compound; case; method; remark; result
monoclinic ZrO2; F_O-F_i pair, charge -1, spin 1/2, on the O site with 3 Zr at a mean 2.09 Å, about C1 symmetry, nucleus: Zr with 6 O at 2.13 to 2.30 Å and 2 F at 2.31 to 2.52 Å, with the most spin; PBEsol on HSE06 geometries; "hardly checked against measurements for such a metal; the orbital term is left out, and may be large; the isotropic part lacks core polarization"; b(⁹¹Zr) (axial hf coupling, A∥ = a + 2b) -11.6 MHz
the first transition state in the aqueous cleavage of the Ti-N bond of Ti(OH)3-NH2 (a cluster model of the oxidised surface of a nitride of Ti) by HO2⁻ (keeping its O-O bond); "3 further explicit waters, etchant at 1 mol/L, a path on which the metal first binds the new group; at this point: Ti-O forms and 2 H transfers"; ωB97M-V/SMD//B3LYP-D4; -; "WBI(Ti–N_leaving) 0.33; IAO partial charge of the central Ti 1.36 e; intrinsic atomic orbital (IAO) charge of the departing nitrogen -0.79 e; bond order (Wiberg) of the nascent Ti–O bond 0.15"